formula	symmetry	theory	result
AsBa₃Bi₂Na₃	#189	r2SCAN+rVV10	field gradient Vzz (Na) -0.38 ×10²¹ V/m²; field gradient's asymmetry (Na) 0.79; quadrupole coupling size (Na) 0.952 MHz; highest NQR line (Na) 0.524 MHz; field gradient Vzz (Ba) 6.86 ×10²¹ V/m²; field gradient's asymmetry (Ba) 0.12
Ga2SnBi2	I4/mmm	r2SCAN+rVV10	field gradient Vzz (Ga) 4.76 ×10²¹ V/m²; field gradient's asymmetry (Ga) 0.00; quadrupole coupling size (Ga) 19.7 MHz; highest NQR line (Ga) 9.85 MHz; field gradient Vzz (Sn) 1.07 ×10²¹ V/m²; field gradient's asymmetry (Sn) 0.00
C₅H₄MnN₂O₅	#4	r2SCAN+rVV10	field gradient Vzz (Mn) 2.91 ×10²¹ V/m²; field gradient's asymmetry (Mn) 0.45; quadrupole coupling size (Mn) 23.2 MHz; highest NQR line (Mn) 6.72 MHz
In₃N₂Sc₇	#65	DFT (r2SCAN)	field gradient Vzz (N) -0.84 ×10²¹ V/m²; field gradient's asymmetry (N) 0.15; quadrupole coupling size (N) 0.413 MHz; highest NQR line (N) 0.325 MHz
KO₈W₂Yb	#15	DFT (r2SCAN)	field gradient Vzz (K) 0.61 ×10²¹ V/m²; field gradient's asymmetry (K) 0.06; quadrupole coupling size (K) 0.888 MHz; highest NQR line (K) 0.444 MHz; field gradient Vzz (W) 28.5 ×10²¹ V/m²; field gradient's asymmetry (W) 0.81
KCdPO4	Cmcm	DFT (r2SCAN)	field gradient Vzz (P) -0.66 ×10²¹ V/m²; field gradient's asymmetry (P) 0.63
C₁₈H₁₈N₂O₈	#2	r2SCAN+rVV10	field gradient Vzz (N) -7.33 ×10²¹ V/m²; field gradient's asymmetry (N) 0.21; quadrupole coupling size (N) 3.62 MHz; highest NQR line (N) 2.91 MHz
In₃Li₄O₂₄ScSi₈	#3	DFT (r2SCAN)	field gradient Vzz (Sc) 1.38 ×10²¹ V/m²; field gradient's asymmetry (Sc) 0.92; quadrupole coupling size (Sc) 7.36 MHz; highest NQR line (Sc) 1.43 MHz
As₃PSn₂Zn₂	#5	r2SCAN+rVV10	field gradient Vzz (Zn) -1.55 ×10²¹ V/m²; field gradient's asymmetry (Zn) 0.10; quadrupole coupling size (Zn) 4.58 MHz; highest NQR line (Zn) 1.37 MHz; field gradient Vzz (Sn) -0.86 ×10²¹ V/m²; field gradient's asymmetry (Sn) 0.10
AsFrH	#12	r2SCAN+rVV10	field gradient Vzz (Fr) 14.7 ×10²¹ V/m²; field gradient's asymmetry (Fr) 0.38; field gradient Vzz (As) -34.7 ×10²¹ V/m²; field gradient's asymmetry (As) 0.35; quadrupole coupling size (As) 261 MHz; highest NQR line (As) 133 MHz
AgAu2GaTe4	I-42m	r2SCAN+rVV10	field gradient Vzz (Te) -16.9 ×10²¹ V/m²; field gradient's asymmetry (Te) 0.44
Pd₂Si₂Sr	#129	DFT (r2SCAN)	field gradient Vzz (Sr) 1.40 ×10²¹ V/m²; field gradient's asymmetry (Sr) 0.00; quadrupole coupling size (Sr) 10.3 MHz; highest NQR line (Sr) 1.72 MHz
Au₂NbV₂	#139	DFT (r2SCAN)	field gradient Vzz (Nb) 1.86 ×10²¹ V/m²; field gradient's asymmetry (Nb) 0.07; quadrupole coupling size (Nb) 14.4 MHz; highest NQR line (Nb) 2.40 MHz; field gradient Vzz (V) 0.56 ×10²¹ V/m²; field gradient's asymmetry (V) 0.37
Cl₆RbSrY	#163	r2SCAN+rVV10	field gradient Vzz (Rb) 0.86 ×10²¹ V/m²; field gradient's asymmetry (Rb) 0.00; quadrupole coupling size (Rb) 2.78 MHz; highest NQR line (Rb) 1.39 MHz; field gradient Vzz (Sr) 2.27 ×10²¹ V/m²; field gradient's asymmetry (Sr) 0.00
Ca₂O₄Ti	#14	DFT (r2SCAN)	field gradient Vzz (Ti) 4.03 ×10²¹ V/m²; field gradient's asymmetry (Ti) 0.32; quadrupole coupling size (Ti) 24.1 MHz; highest NQR line (Ti) 5.11 MHz
(C₆H₁₀N₂)(ClO₄)₂	#2	r2SCAN+rVV10	field gradient Vzz (N) 2.25 ×10²¹ V/m²; field gradient's asymmetry (N) 0.15; quadrupole coupling size (N) 1.11 MHz; highest NQR line (N) 0.877 MHz; field gradient Vzz (Cl) 0.35 ×10²¹ V/m²; field gradient's asymmetry (Cl) 0.46
AgCdCuSe₄Si	#82	DFT (r2SCAN)	field gradient Vzz (Ag) -0.46 ×10²¹ V/m²; field gradient's asymmetry (Ag) 0.00; field gradient Vzz (Cu) -1.70 ×10²¹ V/m²; field gradient's asymmetry (Cu) 0.00; quadrupole coupling size (Cu) 9.04 MHz; highest NQR line (Cu) 4.52 MHz
Cl₆Cu₂NaSb	#148	r2SCAN+rVV10	field gradient Vzz (Na) -0.015 ×10²¹ V/m²; field gradient's asymmetry (Na) 0.00; quadrupole coupling size (Na) 0.038 MHz; highest NQR line (Na) 0.019 MHz; field gradient Vzz (Cu) 9.63 ×10²¹ V/m²; field gradient's asymmetry (Cu) 0.00
AuIn₄Pd₂Rh	#166	DFT (r2SCAN)	field gradient Vzz (Rh) 0.81 ×10²¹ V/m²; field gradient's asymmetry (Rh) 0.00; field gradient Vzz (Pd) 0.27 ×10²¹ V/m²; field gradient's asymmetry (Pd) 0.00; quadrupole coupling size (Pd) 4.33 MHz; highest NQR line (Pd) 1.30 MHz
Cu₄GaZr	#216	DFT (r2SCAN)	field gradient Vzz (Zr) 0.00 ×10²¹ V/m²; field gradient Vzz (Cu) -5.80 ×10²¹ V/m²; field gradient's asymmetry (Cu) 0.00; quadrupole coupling size (Cu) 30.9 MHz; highest NQR line (Cu) 15.4 MHz; field gradient Vzz (Ga) 0.00 ×10²¹ V/m²
Ge₂Pd₁₃	#2	DFT (r2SCAN)	field gradient Vzz (Ge) -4.42 ×10²¹ V/m²; field gradient's asymmetry (Ge) 0.79; quadrupole coupling size (Ge) 20.9 MHz; highest NQR line (Ge) 3.31 MHz
NNi₂RhZn	#123	DFT (r2SCAN)	field gradient Vzz (Ni) 4.59 ×10²¹ V/m²; field gradient's asymmetry (Ni) 0.77; quadrupole coupling size (Ni) 18.0 MHz; highest NQR line (Ni) 9.85 MHz; field gradient Vzz (Rh) 3.05 ×10²¹ V/m²; field gradient's asymmetry (Rh) 0.00
AlBa₂In₄Mg₃	#115	DFT (r2SCAN)	field gradient Vzz (Ba) -3.35 ×10²¹ V/m²; field gradient's asymmetry (Ba) 0.90; quadrupole coupling size (Ba) 19.1 MHz; highest NQR line (Ba) 10.8 MHz; field gradient Vzz (Al) -0.60 ×10²¹ V/m²; field gradient's asymmetry (Al) 0.00
Ca₄Cl₂S₃	#12	r2SCAN+rVV10	field gradient Vzz (Cl) 2.04 ×10²¹ V/m²; field gradient's asymmetry (Cl) 0.29; quadrupole coupling size (Cl) 4.04 MHz; highest NQR line (Cl) 2.05 MHz